First-principles data

HSE06 on r²SCAN geometries predicts that an O atom (bonded to 4 Zn; 3.98 Å from the defect) at an O vacancy holding one H (charge +1; as H on metal; the missing O was bonded to 3 In and 1 Zn; nearest metals In at 2.0 Å, In at 2.3 Å, Zn at 2.6 Å, In at 2.7 Å and In at 3.6 Å) in amorphous In-Zn oxide (In:Zn = 1:3) (remark: such values missed their lab check; a learned potential made the glass) has a NQCC C_Q for ¹⁷O of 2.39 MHz.
HSE06 on r²SCAN geometries predicts that an O atom (bonded to 2 Ga and 1 Zn; to 3 Ga without the defect; 3.90 Å from the defect) at interstitial H (charge +1; as a hydroxyl; nearest metals Zn at 2.5 Å, Ga at 2.6 Å, In at 2.6 Å, Ga at 2.8 Å and Ga at 2.8 Å) in amorphous multicomponent oxide with In, Ga and Zn cations in a mole ratio of 1:4:1 (remark: such values missed their lab check; a learned potential made the glass; includes a lasting rearrangement of the glass) has a NQCC C_Q for ¹⁷O of 5.06 MHz.
r²SCAN ΔSCF on r²SCAN+rVV10 geometries predicts that a surface Co atom (bonded to 9 Co, and to C and 2 Co of the adsorbate; 0.1 Å above the adsorbate-free surface's top heavy atom) beside the adsorbed product of the step CCTBA → CO* + C11H10Co2O5* (CCTBA dissociates at its Co-C bond) on adsorbate-free Co (0001) facet (surface coverage 1.19 nm⁻²) (remark: its lab check passed, but had no case like this; the product may have lower forms; about the mean of a spin-split line) has a binding energy offset of the cobalt 2p3/2 photoemission peak from the substrate's own peak of -0.03 eV, an initial-state contribution to the substrate-referenced cobalt 2p3/2 binding-energy shift of 0.00 eV and a final-state (screening) contribution to the Co 2p3/2 binding energy shift from the substrate line of -0.03 eV.
r²SCAN+rVV10 predicts that F-adsorbed Rh(100) (θ = 27.9 F/nm², initially adsorbate-free surface) (periodic surface cell, 1.15 nm² in area) (remark: a rebuilt layer, which a real surface needn't reach; its electronic state is in doubt; r2SCAN+rVV10's magnetism here may be an artefact; this method missed its lab check on level shifts) has an E_vac − E_F of 6.69 eV and a change in surface work function compared with the surface before modification of 1.49 eV.
ωB97X-D3(BJ) gives gaseous Si(OMe)3(dmae)⁺ (doublet, cation of: (2-dimethylaminoethoxy)trimethoxysilane) a widest angle at silicon between two Si–O bonds of 115 °.
HSE gives tetragonal Hf0.5Zr0.5O2:Ba,Nb (P42/nmc, 6.25% Ba and 12.5% Nb relative to all cations) (fully relaxed, single Hf13Zr13Nb4Ba2O64 SQS) (remark: the same calculation in r2SCAN+rVV10 missed its lab check; the tetragonal cell is distorted, and is tetragonal only on average; the cell is held, and may deform if free) an average low-frequency dielectric constant at constant strain of 27.5, a minimum principal value of the static relative permittivity tensor at fixed strain of 17.8, an ε_2^S (static, ε_1^S ≤ ε_2^S ≤ ε_3^S, principal values) of 25.1 and a largest eigenvalue of the static dielectric tensor at fixed strain of 39.6.
rev-vdW-DF2 predicts that the elementary step AlCl3(ads) + CuCl(ads) → AlCl4(ads) + Cu(ads) on θ-CuAl2(101) (Al/Cu termination) (remark: this method missed its lab check) has an E_a relative to separately adsorbed reactants of 0.49 eV.
r²SCAN predicts that an O atom (bonded to 2 In and 1 Zn; 3.62 Å from the defect) at an O vacancy (charge 0; the missing O was bonded to 1 In and 3 Zn; nearest metals Zn at 1.5 Å, Zn at 2.0 Å, Zn at 2.4 Å, In at 2.5 Å and Zn at 3.1 Å) in amorphous InZnO_x (In/Zn = 1/5) (remark: not checked against measurements; a learned potential made the glass; with the core hole its sign may differ) has an initial-state O 1s core-level binding energy shift relative to the O average in the defect-free film of -0.15 eV and an initial-state O 1s core-level binding energy shift relative to the same atom in the defect-free structure of 0.14 eV.
r²SCAN ΔSCF on HSE06 geometries gives a C atom (bonded to 4 Si at 1.88 to 1.92 Å; 4.8 Å from the defect's centre; 1.0 Å into the 4H-SiC from the interface) at interstitial H (charge +1; 1.3 Å into the amorphous SiO2 from the interface) in a stack of SiO2 on 4H-SiC(1-100) (remark: atoms' shifts narrowly missed their lab check; one small model of the interface) a C 1s chemical shift relative to the same atom in the absence of the defect of 0.39 eV.
r²SCAN ΔSCF predicts that the La_Zr-Al_Hf associate in ordered Hf0.5Zr0.5O2 (Pc) (polar orthorhombic phase, Hf and Zr in alternate (001) planes, charge -2, atom: Al with 5 O at 1.82 to 2.01 Å, part of the defect) (remark: such values missed their lab check, which had only other elements) has an Al 2p binding energy minus that of aluminum substituting for hafnium in charge state -1 of -0.25 eV, an initial-state term of ΔE_B(Al 2p) (reference: Al on the Hf site, defect charge -1) of -0.27 eV and an Al 2p XPS shift due to final-state effects (referenced to aluminum substituting for hafnium in the -1 charge state) of 0.02 eV.
ωB97M-V/SMD//B3LYP-D4 predicts that the aqueous oxidation of the Ge-Ge bond of Ge(OH)2-Ge on an edge of a ten-atom cage cut from germanium and capped with H, as on a (100) face (a cluster model of germanium) by peracetic acid (3 further explicit waters, etchant at 1 mol/L, multistep oxidation) (remark: this method missed its lab check; the change with temperature is unreliable; B3LYP-D4 and ωB97M-V disagree, so the saddle may be misplaced; probably too high, as this functional overestimates saddles with a long O-O bond; ωB97M-V's barriers for Ge and SiGe are far above those from measured etch rates) has a ΔG‡ at 80 °C (maximum rise in G from the reactants or any prior minimum) of 109.9 kJ/mol and a decadic logarithm of the Eyring–Polanyi rate per bond in s⁻¹ at 80 °C with etchant at 1 mol dm⁻³ of -3.4.
r²SCAN+rVV10 gives the etch step *Ga + *SbH2 + HCl(g) → *Ga-Cl + SbH3(g) (HCl turning SbH2 into SbH3; once the site has reacted with 2 HCl) on adsorbate-free GaSb(110) (simulation box with 1.58 nm² in-plane area) (remark: the saddle covers only a later part of the step) a Δμ_⊥ per cell (initial surface → TS, outward positive) of 0.10 e Å.
PBEsol on rescaled r²SCAN geometries gives an excess fluorine atom in a-Ta50N32O18 (in one cell, at the highest saddle of the easiest endless path, with nearby atoms O 2.14, Ta 2.20, O 2.33, O 2.34, Ta 2.35, Ta 2.41 Å away, without zero-point energy) (remark: not checked against measurements; a cell of the glass isn't fully settled; the settled glass's own saddles weren't calculated, which makes the barrier unsure; for H in metallic glasses such barriers are mostly above the measured ones; a learned potential made the glass) a permeation activation energy (per atom, referenced to gas-phase F2) of -0.53 eV.
HSE06 on r²SCAN geometries gives an Ga atom inserted into amorphous La2Si2O7 (charge state +2, E_F at midgap, averaged over the lowest-energy site of each cell) (remark: not checked against measurements; a learned potential made the glass) a solution energy relative to a free Ga atom of -2.23 eV.
r²SCAN+rVV10 gives the band of the bend of SiH bonded to three Si (4 modes per cell) beside the reacting site before the step AsH3(g) → AsH2* + H* (at two bonded surface atoms (bare Ge and bare Ge)) on otherwise H-terminated Si(110) (computational cell 1.3 nm² in area) a harmonic band position averaged over modes with intensities as weights of 626 cm-1 and a vibrational wavenumber in the harmonic approximation with hydrogen exchanged for deuterium of 468 cm-1.
r²SCAN with HSE06 band edges gives Mo_Zn in cubic ordered Mg0.25Zn0.75Se (P-43m) (alloy with ordered site occupancies) (remark: such peaks were too low in GaN) an emission maximum assuming radiative electron capture by a center of charge +2 of 1.28 eV.
rev-vdW-DF2 gives a bilayer of GaSe-type Ga2SeTe (Te-Ga-Ga-Se from the bottom) on ZrSe2 sliding from AbC AccA to AbC BaaB stacking (sites lettered from the bottom, anions in capitals, strained to a common lattice) (remark: not checked against measurements; rough, as the gap is nearly or fully closed; sensitive to the choice of valence shells) an interlayer binding energy (in AbC AccA stacking) of 19.05 meV/Å², a sliding energy barrier per cell from AbC AccA stacking of 29.12 meV per unit cell, an activation energy for interlayer sliding per unit area from AbC AccA stacking of 2.262 meV/Å^2, a sliding barrier out of AbC BaaB stacking of 5.52 meV per unit cell and a τ_max out of AbC AccA stacking of 415 MPa.
PBE0-D3(BJ)/SMD//B3LYP-D4 with no outer waters gives the aqueous conversion of [Y(C2HO4)(H2O)6]²⁺ (square antiprismatic, singlet, ligand bound by 2 carboxyl O, protonated at carboxyl O) to [Y(C2HO4)(H2O)8]²⁺ (capped square antiprismatic, singlet, ligand bound by 1 carboxyl O, protonated at carboxyl O) (balanced by liquid water; ligand, in any protonation state: oxalate) (remark: not checked against measurements) a standard free energy change ΔG° at 25 °C of 30.1 kJ/mol.
RPBE predicts that Re solute atom at the [1-10]-axis Σ11 symmetric tilt CSL boundary on the (113) plane of fcc Cu (areal solute density 1/0.85 nm⁻²) (remark: the same calculation in r2SCAN missed its lab check) has a lowest segregation energy, referenced to a substitutional site in bulk Cu (negative values favour segregation) of -0.03 eV.
r²SCAN+rVV10 predicts that the reaction O-H* + As(NMe2)3 → O-As(NMe2)2* + HNMe2 (first ligand exchange) on hydroxylated α-Al2O3(0001) slab carrying 15.3 bridging OH groups per square nanometre (simulation box cross-sectional area: 1.37 nm2) (remark: this method missed its lab check on barriers; includes a rearrangement after desorption) has an overall E_a (max. rise from any state to a later state, incl. desorption) of 1.16 eV.
HSE predicts that the H_i-Si_Ga associate in zinc blende GaAs (charge +1, spin 1/2, about C3v symmetry, nucleus: As with 1 H at 1.86 Å and 3 Ga at 2.43 Å, with the most spin) (remark: this charge is never the stable one; the isotropic part lacks core polarization; in a test radical the isotropic part was over 25% off the all-electron value) has an A_iso(⁷⁵As) of 160 MHz and a ⁷⁵As dipolar hyperfine coupling A_dip (A∥ = A_iso + 2A_dip) of 192 MHz.
r²SCAN+rVV10 gives the reaction O-Si(SiCl3)Cl2* + H2O → O-SiCl2(OH)* + SiHCl3 (co-reactant's ligand exchange; following O-H* + Si2Cl6 → O-Si(SiCl3)Cl2* + HCl; the grafted Si is bonded to one O of the surface; SiCl3 = trichlorosilyl) on SiO2(101) (α-cristobalite, 4.9 single silanols/nm²) (simulation box cross-sectional area: 1.63 nm2) (remark: other bonds change too) a ΔZPE (adsorbed reactants → transition state) of -0.11 eV, a zero-point energy correction to the transition-state energy relative to the separated reactants of 0.00 eV and a ZPE(separated products) − ZPE(separated reactants) of 0.02 eV.
RPBE//r²SCAN+rVV10 predicts that the removal of one surface atom as W(g) on N-adsorbed W(110) (θ = 3.5 N/nm², initially adsorbate-free surface) (periodic surface cell, 0.85 nm² in area) (remark: not checked against measurements; an upper bound) has a lowest removal energy found among the sites, with any ligands supplied by the surface of 8.58 eV.
r²SCAN gives cleavage on the (110) plane of CeO2 (Fm-3m) (fluorite-type structure, with a stepped cut in a cell of 3.85 × 10.88 Å) (remark: not checked against measurements; may depend on the slab's thickness) a work of cleavage into two relaxed surfaces with the energetically most favourable structure found at the r2SCAN level of 2.21 J m-2.
r²SCAN predicts that tetragonal Al3Ta (I4/mmm) (D0₂₂ structure, equibiaxial tension in (110), normal direction relaxed) has a mean in-plane Cauchy stress at a biaxial strain of 12% of 23.8 GPa.
ωB97X-D3(BJ) predicts that gaseous Hf(GeH3)(NMe2)3⁻ (doublet, anion of: tris(dimethylamido)(germyl)hafnium) (remark: the ion is at best metastable) has a widest angle at hafnium between two Hf–N bonds of 119 °.
rev-vdW-DF2 gives HCl adsorption on the Ru/Si-terminated CsCl-type RuSi(110) surface bearing 8.2 Cl per nm² (slab area 0.97 × 10⁻¹⁴ cm² per cell) (remark: this method missed its lab check on clean surfaces; the surface itself rearranges; the layer has a lower arrangement that the search missed; the search may have missed a lower arrangement of the layer) an adsorption energy, with more negative values meaning stronger binding of -0.23 eV.
r²SCAN+rVV10 with HSE06 band edges predicts that Na on Mo's site in 2H-MoTe2 (P63/mmc) (with the pure elements as reservoirs) (remark: not checked against measurements) has a defect formation energy at mid-gap of 2.90 eV and a most stable charge state with the Fermi level at midgap of -1 e.
DD-PBE0 on r²SCAN geometries predicts that an extra Ni atom in amorphous Y2Si2O7 (mean over cells' lowest sites) (remark: not checked against measurements; a learned potential made the glass) has a transition level ε(2+/3+) measured from the VBM of 1.15 eV, a transition level ε(+/2+) measured from the VBM of 4.29 eV and a transition level ε(-/+) measured from the VBM of 5.03 eV.
PBEsol ΔSCF on r²SCAN+rVV10 geometries predicts that a Cl atom (bonded to Ga of the surface; accepting an H bond from N) of reacted SiMe3Cl (split into C3H9FSi (with F from the slab, with no bond to the surface) and Cl (on Ga)) on GaN(10-10), with one F on each top Ga and one H on each top N (surface coverage 1.01 nm⁻²) (remark: not checked against measurements; other products may be lower) has a Cl 2p3/2 core-electron binding energy (CEBE) shift referenced to Cl attached to Si in an isolated Si(CH3)3Cl molecule of -0.35 eV.
PBEsol on HSE06 geometries predicts that the V_N-Ga_Al associate in w-AlN (charge -2, spin 1/2, about Cs symmetry, nucleus: Al with 4 N at 1.86 to 1.90 Å, 5.25 Å from the atom with the most spin, mean of 2 alike) (remark: the isotropic part lacks core polarization) has an isotropic hyperfine parameter a for ²⁷Al of 30.1 MHz and an axial part b of the aluminum-27 hyperfine interaction (A∥ = A_iso + 2b) of 1.65 MHz.
r²SCAN predicts that an O atom (bonded to 2 In and 1 Ga; 2.57 Å from the defect) at an O vacancy with one H 2.4 Å away (charge -1; as H on metal; the missing O was bonded to 1 In, 1 Ga and 2 Zn; the metals nearest to the vacant site are In at 1.7 Å, In at 1.9 Å, Ga at 2.5 Å, In at 2.5 Å and In at 3.4 Å) in amorphous multicomponent oxide with In, Ga and Zn cations in a mole ratio of 3:2:1 (remark: not checked against measurements; a learned potential made the glass; it may ionize in a larger cell; metals trap two of the electrons, and in HSE06 such forms are almost never as stable as charge +1; without the cell's charged background, about 0.2 eV higher per unit of positive charge; with the core hole its sign may differ) has an initial-state O 1s core-level binding energy shift relative to the O average in the defect-free film of 0.01 eV and an initial-state O 1s core-level binding energy shift relative to the same atom in the defect-free structure of 0.06 eV.